Computed values

Pb2TiSnO6 [P4/mmm]
functional: MACE-MPA-0 (machine-learned potential)
volume: 13 Å³ per atom